First-principles data

Crystal, Symmetry, Functional, Computed E_g^dir [eV]
LiRbGeF6, F-43m, hybrid DFT (HSE06), 8.59
KBSe2, C2/c, r2SCAN+rVV10, 2.67